Computed values

According to r²SCAN, the N$_\text{C}$–Ge$_\text{Si}$ pair in 4H-SiC (4H polytype, charge +1, on the Si site with 4 C at 1.89 to 1.90 Å and the C site with 4 Si at 1.88 to 1.90 Å, atom: C with 3 Si at 1.88 to 1.90 Å and 1 Ge at 1.93 Å, 1.9 Å from the defect) has a C Bader charge q (ground state) of -2.44 e and a shift in the QTAIM atomic charge of C from its value in the defect-free crystal of 0.33 e.
According to r2SCAN on r2SCAN+rVV10 geometries, a C atom (bonded to O, and to Zr of the surface) of intact adsorbed CO on hydroxylated monoclinic ZrO2(-111), with 4.5 bridging OH per nm² (coverage 0.75 per nm²) has a ground-state QTAIM charge of C of 1.12 e.
At the r2SCAN on r2SCAN+rVV10 geometries level, a C atom (bonded to H, 2 C and Sr; one of 10 alike) of intact adsorbed SrCp2 on α-cristobalite SiO$_2$(101) surface with 4.9 single silanol groups per nm² (adsorbed at an areal density of 0.61/nm²) shows a ground-state QTAIM charge of C of -0.17 e, a final-state Bader charge of C, including the core-hole charge of -1.29 e, a core-hole-induced increase in the adsorbate's Bader electron count (overestimates CT) of 0.08 and an initial-state ΔBE(C 1s) range across like atoms (max − min) of 0.34 eV.
According to r2SCAN on r2SCAN+rVV10 geometries, a C atom (in C4H12NSi; bonded to 2 H, N and C; one of 2 alike) of the adsorbed product of the step O-H* + SiH2(NEt2)2 → O-SiH2(NEt2)* + HNEt2 on hydroxylated cubic bixbyite In$_2$O$_3$(111) (3.4 bridging OH/nm²) (adsorbed at an areal density of 0.56/nm²) (remark: the product may have lower forms) has a ground-state QTAIM charge of C of 0.26 e, a final-state Bader charge of C, including the core-hole charge of -0.78 e, a core-hole-induced increase in the adsorbate's Bader electron count (overestimates CT) of 0.17 and an initial-state ΔBE(C 1s) range across like atoms (max − min) of 0.20 eV.
At the r2SCAN on r2SCAN+rVV10 geometries level, a C atom (in C6H5CoO; bonded to H, 2 C and Co; one of 5 alike) of the adsorbed product of the step CoCp(CO)2 → Co(C5H5)(CO)* + CO* on clean Pt(111) surface (adsorbed at an areal density of 0.94/nm²) (remark: not fully relaxed in its magnetic state; the product may have lower forms) shows a ground-state QTAIM charge of C of -0.13 e, a final-state Bader charge of C, including the core-hole charge of -1.24 e, a core-hole-induced increase in the adsorbate's Bader electron count (overestimates CT) of 0.84 and an initial-state ΔBE(C 1s) range across like atoms (max − min) of 0.15 eV.
At the r2SCAN on r2SCAN+rVV10 geometries level, a C atom (bonded to 3 H and C; one of 3 alike) of intact adsorbed dicobalt hexacarbonyl tert-butylacetylene on hydroxylated monoclinic HfO2(-111), with 2.3 terminal OH and 2.3 bridging OH per nm² (coverage 0.76 per nm²) (remark: less sure, as electrons probably drifted into a level that the hole pulls down) shows a final-state Bader charge of C, including the core-hole charge of -1.06 e and a core-hole-induced increase in the adsorbate's Bader electron count (overestimates CT) of 0.07.
At the r2SCAN on r2SCAN+rVV10 geometries level, a C atom (in C9H24HfN3; bonded to 3 H and N; 1.7 Å above the adsorbate-free surface's top heavy atom; one of 2 alike) of the adsorbed product of the step O-H* + Hf(NEtMe)4 → O-Hf(NEtMe)3* + HNEtMe on hydroxylated wurtzite ZnO(10-10), with 3.0 terminal OH, 3.0 bridging OH and 3.0 H2O per nm² (coverage 0.75 per nm²) (remark: the product may have lower forms) shows a ground-state QTAIM charge of C of 0.38 e, a final-state Bader charge of C, including the core-hole charge of -0.75 e, a core-hole-induced increase in the adsorbate's Bader electron count (overestimates CT) of 0.09 and an initial-state ΔBE(C 1s) range across like atoms (max − min) of 0.05 eV.
At the r2SCAN on r2SCAN+rVV10 geometries level, a C atom (in COS; bonded to O and S, and to Si of the surface) of reacted COS (inserted into a surface Si-Si bond) on Si(100)-(2×1) slab with one OH at the same end of every dimer in a row and one H at the opposite end (adsorbed at an areal density of 0.85/nm²) (remark: the surface is metastable, as it has a lower form; other products may be lower) shows a ground-state QTAIM charge of C of -0.35 e.
At the r2SCAN on r2SCAN+rVV10 geometries level, a C atom (in C2H2; bonded to H and C, and to Ge of the surface) of reacted C2H2 (inserted into a surface Ge-Si bond) on Si0.5Ge0.5(100)-(2×1), with one H on each dimer atom (coverage 0.82 per nm²) (remark: one random arrangement of the alloy; other products may be lower; less sure, as electrons probably drifted into a level that the hole pulls down) shows a final-state Bader charge of C, including the core-hole charge of -1.29 e and a core-hole-induced increase in the adsorbate's Bader electron count (overestimates CT) of 0.66.